Calculated properties

## Ra2ZnTeO6 (Fm-3m)
r²SCAN results
heat of formation: -2.10 eV/atom

## IrZn4 (C2/c)
r²SCAN results
heat of formation: -0.25 eV/atom

## Ba6PdPt2Au (R3)
r²SCAN results
heat of formation: -0.66 eV/atom

## CmH2Br (R-3m)
r2SCAN+rVV10 results
heat of formation: -1.16 eV/atom

## D022 HfAl3 (I4/mmm)
r²SCAN results
heat of formation: -0.42 eV/atom

## Mg3Rh4Sn (R-3m)
r²SCAN results
heat of formation: -0.62 eV/atom

## Cs2NiBr5 (I4mm)
r2SCAN+U+rVV10 results
heat of formation: -1.23 eV/atom

## SmErNCl3 (C2/m)
r2SCAN+rVV10 results
heat of formation: -2.53 eV/atom

## Pd13B2 (P-1)
r²SCAN results
heat of formation: -0.17 eV/atom

## MgIn2Po4 (I-42m)
r2SCAN+rVV10 results
heat of formation: -0.41 eV/atom

## TaVMn2Fe2Ge2 (P-4m2)
r²SCAN results
heat of formation: -0.11 eV/atom

## Y2ScFe9 (R-3m)
r²SCAN results
heat of formation: 0.02 eV/atom

## Rh7Pt2 (P-31m)
r²SCAN results
heat of formation: -0.01 eV/atom

## TiFe2Pt3 (Pmmm)
r²SCAN results
heat of formation: -0.60 eV/atom

## Na3Mn2Cl8 (C2/m)
r2SCAN+U+rVV10 results
heat of formation: -1.67 eV/atom

## Y6In3O (Cmc2_1)
r²SCAN results
heat of formation: -0.98 eV/atom